Calculated properties

We ran HSE06 on V_In near the In0.5Ga0.5As/InP(001) interface, with the In0.5Ga0.5As pseudomorphic (interface 1, 6.7 Å into InP, 4×P coordination) (remark: one site in one model; a metastable level; this method missed its lab check) and found that its vertical level above valence band of In0.5Ga0.5As (charge -2 to -3) is 0.88 eV, its relaxation energy after the vertical transition (charge -2 to -3) is 0.40 eV, its vertical level above valence band of In0.5Ga0.5As (charge -3 to -2) is 0.25 eV, its relaxation energy after the vertical transition (charge -3 to -2) is 0.22 eV and its mass-weighted displacement ΔQ between the charge states (-2/-3) is 4.7 amu^½ Å.
We ran HSE06 on an As vacancy near the interface of Al2O3 on In0.5Ga0.5As(110) (9.1 Å into the In0.5Ga0.5As from interface 2, the lower (110) face of In0.5Ga0.5As against Al2O3, at a site bonded to 2 Ga + 2 In) (remark: one site in one model; one charge is only metastable; this method missed its lab check; includes rebonding) and found that its vertical level above valence band of In0.5Ga0.5As (charge -1 to -2) is 1.37 eV, its relaxation energy after the vertical transition (charge -1 to -2) is 0.17 eV and its mass-weighted displacement ΔQ between the charge states (-1/-2) is 15.4 amu^½ Å.
When an As vacancy near the interface of pseudomorphic In0.5Al0.5As on In0.5Ga0.5As(001) (3.7 Å into the In0.5Ga0.5As from interface 1, at a site bonded to 2 Ga + 2 In) is calculated with HSE06 (remark: one site in one model; a metastable level; this method missed its lab check), the vertical level above valence band of In0.5Ga0.5As (charge +3 to +2) is 0.51 eV, the relaxation energy after the vertical transition (charge +3 to +2) is 0.51 eV and the mass-weighted displacement ΔQ between the charge states (+3/+2) is 10.1 amu^½ Å.